SrCdGe (Pnma, no. 62) by r²SCAN -> calculated density 5.89 g/cm³, formation energy ΔEcp relative to the most competing phases -36 meV atom⁻¹, atomization energy per atom 2.81 eV per atom, electronic density of states at the Fermi level N(EF) 0.09 per eV per atom
Sr3Ga2P4 (C2/c, no. 15) by r²SCAN+rVV10 -> calculated density 3.94 g/cm³, formation energy ΔEcp relative to the most competing phases -15 meV atom⁻¹, atomization energy per atom 3.96 eV per atom [measured: density = 3.931 g/cm³ (monoclinic, single crystal, 200 K, X-ray density)]
GdVO3 (Pnma) by r²SCAN -> calculated density 7.40 g/cm³, formation energy ΔEcp relative to the most competing phases -64 meV atom⁻¹, atomization energy per atom 6.69 eV per atom [measured: density = 7.41 g/cm³ (perovskite, from unit-cell volume)]
Cr4ZnGaC2 (P-6m2, no. 187) by r²SCAN+rVV10 -> calculated density 6.80 g/cm³, formation energy ΔEcp relative to the most competing phases 43 meV atom⁻¹, atomization energy per atom 4.44 eV per atom, electronic density of states at the Fermi level N(EF) 0.51 per eV per atom
Gd7V8MoF48 (C2/m, no. 12) by r²SCAN+U -> calculated density 3.90 g/cm³, formation energy ΔEcp relative to the most competing phases 66 meV atom⁻¹
CsKGeS3 (C2/m, no. 12) by r²SCAN+rVV10 -> calculated density 3.12 g/cm³, formation energy ΔEcp relative to the most competing phases 0 meV atom⁻¹, atomization energy per atom 3.64 eV per atom
Y31RuAg32 (Im-3m, no. 229) by r²SCAN -> calculated density 6.96 g/cm³, formation energy ΔEcp relative to the most competing phases 28 meV atom⁻¹, atomization energy per atom 3.83 eV per atom, electronic density of states at the Fermi level N(EF) 0.62 per eV per atom
In8Ga16Al7SbO48 (C2, no. 5), spin-paired calculation by r²SCANh -> calculated density 5.79 g/cm³
HoZr3Ir2 (Pmc21, no. 26) by r²SCAN -> calculated density 10.74 g/cm³, formation energy ΔEcp relative to the most competing phases 14 meV atom⁻¹, electronic density of states at the Fermi level N(EF) 0.82 per eV per atom
SrGeO3 (P21/c, no. 14) by r²SCAN -> calculated density 4.66 g/cm³, formation energy ΔEcp relative to the most competing phases 22 meV atom⁻¹, atomization energy per atom 5.34 eV per atom [measured: SrGeO3 (triclinic, P-1): density = 4.47 g/cm³ (direct density measurement)]
YCu3Cr4O12 (Im-3, no. 204) by r²SCAN+rVV10 -> calculated density 5.98 g/cm³, formation energy ΔEcp relative to the most competing phases -16 meV atom⁻¹, atomization energy per atom 5.37 eV per atom
CsCl2F (P4/mmm, no. 123) by r²SCAN+rVV10 -> calculated density 3.13 g/cm³
Tl2Te3 (Cc, no. 9) by r²SCAN+rVV10 -> calculated density 7.53 g/cm³, formation energy ΔEcp relative to the most competing phases 43 meV atom⁻¹, atomization energy per atom 2.62 eV per atom [measured: density = 7.988 g/cm³ (monoclinic, X-ray density, X-ray diffraction)]
YbCl2 (Pbca, no. 61) by r²SCAN -> calculated density 5.44 g/cm³, formation energy ΔEcp relative to the most competing phases -20 meV atom⁻¹, atomization energy per atom 4.16 eV per atom [measured: density = 5.27 g/cm³]
W5SiB18 (P3m1) by r²SCAN -> calculated density 8.72 g/cm³, formation energy ΔEcp relative to the most competing phases 131 meV atom⁻¹, atomization energy per atom 6.63 eV per atom, electronic density of states at the Fermi level N(EF) 0.09 per eV per atom
Mg4HgSe5 (I-4m2, no. 119) by r²SCAN+rVV10 -> calculated density 4.33 g/cm³, formation energy ΔEcp relative to the most competing phases 27 meV atom⁻¹, atomization energy per atom 3.35 eV per atom
Cs15TlTa8I48 (Cm, no. 8) by r²SCAN+rVV10 -> calculated density 5.37 g/cm³, formation energy ΔEcp relative to the most competing phases 3 meV atom⁻¹, atomization energy per atom 3.19 eV per atom
Heusler LuCu2In (Fm-3m) by PBEsol -> calculated density 10.33 g/cm³, formation energy ΔEcp relative to the most competing phases 36 meV atom⁻¹, electronic density of states at the Fermi level N(EF) 0.34 per eV per atom
Ag2HgSnSe3S (Cm, no. 8) by r²SCAN+rVV10 -> calculated density 6.27 g/cm³, formation energy ΔEcp relative to the most competing phases 24 meV atom⁻¹, atomization energy per atom 2.98 eV per atom
Nb3S2 (I4/mmm) by r²SCAN+D4 -> calculated density 6.49 g/cm³, formation energy ΔEcp relative to the most competing phases 70 meV atom⁻¹, electronic density of states at the Fermi level N(EF) 0.37 per eV per atom
Ca3Zn2Ga (C2/c) by r²SCAN -> calculated density 3.42 g/cm³, formation energy ΔEcp relative to the most competing phases 14 meV atom⁻¹, atomization energy per atom 2.35 eV per atom, electronic density of states at the Fermi level N(EF) 0.54 per eV per atom
Ti9In3O2 (P-3m1, no. 164), spin-paired calculation by r²SCAN -> calculated density 6.16 g/cm³, atomization energy per atom 4.89 eV per atom, electronic density of states at the Fermi level N(EF) 0.763 per eV per atom
BaMnB2O5 (P21/c, no. 14) by r²SCAN+U -> calculated density 4.17 g/cm³, formation energy ΔEcp relative to the most competing phases -10 meV atom⁻¹
MnHfBr6 (R3) by r²SCAN+rVV10 -> calculated density 5.00 g/cm³, formation energy ΔEcp relative to the most competing phases -13 meV atom⁻¹, atomization energy per atom 3.83 eV per atom
Ta3VO8 (Cm, no. 8) by r²SCAN -> calculated density 7.64 g/cm³, formation energy ΔEcp relative to the most competing phases 92 meV atom⁻¹, atomization energy per atom 7.13 eV per atom, electronic density of states at the Fermi level N(EF) 0.07 per eV per atom
V2P3O10 (P21/m, no. 11) by r²SCAN+U -> calculated density 3.37 g/cm³, formation energy ΔEcp relative to the most competing phases 17 meV atom⁻¹
Hf3Pd3Al2 (P63/mcm, no. 193) by r²SCAN -> calculated density 10.83 g/cm³, formation energy ΔEcp relative to the most competing phases 5 meV atom⁻¹, atomization energy per atom 5.56 eV per atom, electronic density of states at the Fermi level N(EF) 0.50 per eV per atom
SrMg2P2 (P-3m1, no. 164) by r²SCAN -> calculated density 2.83 g/cm³, formation energy ΔEcp relative to the most competing phases -126 meV atom⁻¹, atomization energy per atom 3.55 eV per atom
La2MgO2Se2 (P-4m2) by r²SCAN -> calculated density 5.34 g/cm³, formation energy ΔEcp relative to the most competing phases 53 meV atom⁻¹, atomization energy per atom 5.75 eV per atom
Pb3CuGe5O14 (C2/c, no. 15) by r²SCAN -> calculated density 6.67 g/cm³, formation energy ΔEcp relative to the most competing phases 4 meV atom⁻¹, atomization energy per atom 4.72 eV per atom
Ca2Pd4Ge3 (Cmcm, no. 63) by r²SCAN -> calculated density 6.78 g/cm³, formation energy ΔEcp relative to the most competing phases 135 meV atom⁻¹, atomization energy per atom 4.21 eV per atom, electronic density of states at the Fermi level N(EF) 0.56 per eV per atom
NaSrHg (I4/mmm, no. 139) by r²SCAN+rVV10 -> calculated density 5.33 g/cm³, formation energy ΔEcp relative to the most competing phases 43 meV atom⁻¹, atomization energy per atom 1.62 eV per atom, electronic density of states at the Fermi level N(EF) 0.44 per eV per atom